Computed values

Compound  Space group  Functional  Computed energy band gap [eV]
Mg2(OH)3Cl  R-3m  DFT (PBE)  4.9